Compound & Symmetry & Case & Functional & Result \\
\hline
Cd2Zn2Se3Te & Pm & +6.75% shear strain between [001] and [010] & HSE06 & calculated minimum vertical band gap 1.553 eV; ΔE vs. the undeformed cell 7.553 meV per atom; τ 1.302 GPa \\
TiGe3O8 & C222 & - & HSE06 & calculated electronic band gap 4.81 eV \\